Computed values

Task: estimate the DFT-r2SCAN result for a V_Mn (q = 0) center in SrCaMnSe3 (Cmcm, no. 63) (36-atom cell) (remark: not the ground state).
Answer: total magnetization of the cell 23 μ_B and maximum atom-resolved spin moment 4.263 μ_B

Task: estimate the OFR2 result for a S_F center (site 1 of 3) in BaBOF3 (P2_1/c, no. 14) (1 in 24).
Answer: total magnetization of the cell 1 μ_B and maximum atom-resolved spin moment 0.517 μ_B

Q: What does vdW-DF2 give for Cu substituting for Si in SiN2 (Pa-3) (1 in 8)?
A: The total magnetization of the cell is 1 μ_B and the maximum atom-resolved spin moment is 0.374 μ_B.

Task: estimate the DFT-r2SCAN result for a C_O center in bunsenite (NiO) (1 in 16) (remark: not the ground state).
Answer: total magnetization of the cell 28 μ_B and maximum atom-resolved spin moment 1.696 μ_B

Task: estimate the DFT-PBEsol result for Pd2NiZn (Fm-3m).
Answer: total magnetization of the cell 4.551 μ_B and maximum atom-resolved spin moment 0.489 μ_B

Q: What does AM05 give for a Rh_Mg center (3-fold site) in Mg3BN3 (P6_3/mmc, no. 194) (1 in 24) (remark: doubtful: the moment doesn't fit the electron count, so bands are partly filled on this k-mesh)?
A: The total magnetization of the cell is 0.875 μ_B and the maximum atom-resolved spin moment is 0.505 μ_B.

Task: estimate the DFT-r2SCAN result for a Co_Cu center in CuInSiTe4 (I-4, no. 82) (1 in 5).
Answer: total magnetization of the cell 2 μ_B and maximum atom-resolved spin moment 1.911 μ_B

Task: estimate the v2-sregTM result for a Ba_K center (12-fold site) in K3CrO8 (I-42m, no. 121) (1 in 6).
Answer: total magnetization of the cell 3 μ_B and maximum atom-resolved spin moment 1.558 μ_B

Q: What does DFT-r2SCAN give for a V_Cs (q = 0) center (7-fold site) in Cs2LiPO4 (Cmc2_1, no. 36) (32-atom cell)?
A: The total magnetization of the cell is 1 μ_B and the maximum atom-resolved spin moment is 0.102 μ_B.

Task: estimate the DFT-PBEsol result for a Pt_Ga center in Ga2Se2Te (I4_1md, no. 109) (1 in 16).
Answer: total magnetization of the cell 1 μ_B and maximum atom-resolved spin moment 0.282 μ_B

Task: estimate the r²SCAN+D4 result for a V_Rb (q = 0) center in RbCaCl3 (R3c, no. 161) (30-atom cell).
Answer: total magnetization of the cell 0.965 μ_B and maximum atom-resolved spin moment 0.129 μ_B

Q: What does DFT-r2SCAN give for magnesium-site vanadium in chalcopyrite MgSiAs2 (I-42d, no. 122) (1 in 10)?
A: The total magnetization of the cell is 3 μ_B and the maximum atom-resolved spin moment is 2.482 μ_B.

Task: estimate the r²SCAN+D3(BJ)-ATM result for P substituting for Te in KMgTlSiTe4 (I222) (1 in 16).
Answer: total magnetization of the cell 1 μ_B and maximum atom-resolved spin moment 0.372 μ_B

Task: estimate the r²SCAN+rVV10 result for an O_i (q = 0) center in tavorite-type LiNiSO4F (32-atom cell).
Answer: total magnetization of the cell 0.000 μ_B and maximum atom-resolved spin moment 1.731 μ_B

Task: estimate the PBEsol+SOC result for a Ge_Tl center in TlGaF6 (R-3, no. 148) (1 in 4) (remark: doubtful).
Answer: total magnetization of the cell 0.162 μ_B and maximum atom-resolved spin moment 0.025 μ_B

Q: What does DFT-HSE06 give for a Co_Ni center in Fe2PtNiN (P4/mmm, no. 123) (1 in 6)?
A: The total magnetization of the cell is 41.27 μ_B and the maximum atom-resolved spin moment is 3.244 μ_B.

Task: estimate the DFT-r2SCAN result for Bi substituting for Zr in monoclinic ZrO2 (P21/c) (1 in 16).
Answer: total magnetization of the cell 1 μ_B and maximum atom-resolved spin moment 0.159 μ_B

Task: estimate the DFT-r2SCAN result for a V_Mn (q = 0) center (site 2 of 2) in Rb2Mn3S4 (Ibam, no. 72) (36-atom cell) (remark: not the ground state).
Answer: total magnetization of the cell 53 μ_B and maximum atom-resolved spin moment 4.330 μ_B

Q: What does MN15-L give for K substituting for Ca in CaF2 (Fm-3m) (25% K)?
A: The total magnetization of the cell is 1 μ_B and the maximum atom-resolved spin moment is 0.124 μ_B.

Q: What does rVV10 give for a neutral In vacancy in YInSe3 (P3m1) (35-atom cell) (remark: doubtful)?
A: The total magnetization of the cell is 0.249 μ_B and the maximum atom-resolved spin moment is 0.043 μ_B.

Task: estimate the DFT-PBEsol result for In substituting for Nb in GdNbO4 (C2/c) (1 in 4).
Answer: total magnetization of the cell 26 μ_B and maximum atom-resolved spin moment 6.836 μ_B

Task: estimate the rVV10 result for a P_S center (site 5 of 8) in TiSnPt2S8 (P3m1, no. 156) (1 in 32) (remark: doubtful).
Answer: total magnetization of the cell 0.115 μ_B and maximum atom-resolved spin moment 0.020 μ_B

Q: What does r²SCAN+rVV10 give for Ni substituting for Sn in chalcopyrite ZnSnP2 (I-42d) (1 in 10)?
A: The total magnetization of the cell is 2 μ_B and the maximum atom-resolved spin moment is 0.966 μ_B.

Q: What does PBEsol+SOC give for a neutral Te vacancy in Mg2TeO5 (C2/c) (48-atom cell)?
A: The total magnetization of the cell is 5.999 μ_B, the maximum atom-resolved spin moment is 0.977 μ_B and the max. abs. orbital moment on a single atom is 0.009 μ_B.

Q: What does DFT-PBEsol give for an As_Zn center in ilmenite-type ZnTiO3 (1 in 8)?
A: The total magnetization of the cell is 0.975 μ_B and the maximum atom-resolved spin moment is 0.202 μ_B.

Task: estimate the PBEsol+U result for a Lu_Ba center in 2H-BaNiO3 (P6_3/mmc, no. 194) (1 in 6).
Answer: total magnetization of the cell 1 μ_B and maximum atom-resolved spin moment 0.868 μ_B

Q: What does PBEsol+U give for a Ba_Cs center (site 2 of 2) in CsFeF4 (P4/nmm, no. 129) (1 in 4) (remark: not the ground state)?
A: The total magnetization of the cell is 19 μ_B and the maximum atom-resolved spin moment is 3.838 μ_B.

Task: estimate the DFT-r2SCAN result for Cd substituting for Gd in GdTaO4 (P2/c) (1 in 4).
Answer: total magnetization of the cell 22 μ_B and maximum atom-resolved spin moment 6.926 μ_B

Task: estimate the DFT (LDA) result for a V_Ti (q = 0) center in a sheet of ZrTi2Sn2Se10 (30-atom cell) (remark: doubtful: the moment doesn't fit the electron count, so bands are partly filled on this k-mesh).
Answer: total magnetization of the cell 1.645 μ_B and maximum atom-resolved spin moment 0.136 μ_B

Q: What does AM05 give for Fe substituting for Pt in NiAs-type PtSn (P63/mmc) (1 in 16) (remark: doubtful)?
A: The total magnetization of the cell is 1.858 μ_B.

Task: estimate the DFT-PBEsol result for Bi substituting for Mg in wurtzite MgSe (P63mc) (1 in 24).
Answer: total magnetization of the cell 1 μ_B and maximum atom-resolved spin moment 0.326 μ_B

Q: What does EV93 give for Cd substituting for Ta in double perovskite Sr2AlTaO6 (Fm-3m) (1 in 4) (remark: doubtful: the moment doesn't fit the electron count, so bands are partly filled on this k-mesh)?
A: The total magnetization of the cell is 2.786 μ_B and the maximum atom-resolved spin moment is 0.255 μ_B.